* NiRu (P4/mmm, No. 123): PBE volume per atom 12.4 Å³/atom